Calculated properties

Crystal	Space group	Theory	Remark	ΔH_mix relative to MgO (Fm3̄m) and ZnO (Fm3̄m) [meV atom⁻¹]
cubic Mg3 O4 Zn1	Pm3̄m, cubic	PBE	doubtful: it includes the strain energy of another functional's geometry	-4.770
tetragonal Mg1 O2 Zn1	P4/mmm, tetragonal	HSE06	doubtful: it includes the strain energy of another functional's geometry	-3.409